Simulation summary

interstitial H in amorphous In-Ga oxide (In:Ga = 3:1), 180-atom sample no. 1 by HSE06 (relaxed in HSE06) + transition-state theory with r²SCAN prefactors (remark: a learned potential made the glass; the activation energy is too high, to judge by measurements) → log10 of the frequency factor D<sub>0</sub> for diffusion in cm²/s, charge +1, 100–400 °C -1.1